Computed values

| formula | space group | method | remark | spin polarization ratio near the Fermi energy [%] |
|---|---|---|---|---|
| Rb2CuNiCl6 | P-3m1, #164 | r2SCAN | doubtful | -99.99 |